GaP, uniaxial strain ε = -2% along [110] by GFN1-xTB (tight binding) -> lowest zone-center optical phonon frequency (negative if imaginary) 301.1 cm⁻¹
1T-PtSe2 [P-3m1] by TPSS -> electronic density of states near the Fermi level (within about 0.2 eV) 0.236 states/eV per atom
D88 Zr5Si3 by PBE -> mass density 5.804 g/cm^3, mean nearest-neighbor separation 2.752 Å, lattice parameter a 8.000 Å, c-axis lattice parameter 5.579 Å, mean radius of the first coordination shell around the zirconium site 3.128 Å [experiment: density 5.9 g/cm³, a = 7.885 Å (hexagonal)]
HfGa [P-6m2] by PBEsol -> calculated band gap 0.00 eV
Pb2ZnF6 [Immm] by rev-vdW-DF2 -> atomic volume 15.2 Å^3/atom
PbSi5N8 [Pm] by GFN1-xTB (tight binding) -> atomic volume 12.3 Å^3/atom
Eu3O2S [P-3m1] by HSEsol -> calculated band gap 0.00 eV
NaHV2O6 [R3] by PBEsol -> mass density 3.422 g/cm^3, mean nearest-neighbor separation 1.690 Å, lattice parameter a 4.768 Å, c-axis lattice parameter 16.41 Å, average distance from the Na site to its 3 nearest neighbors 2.335 Å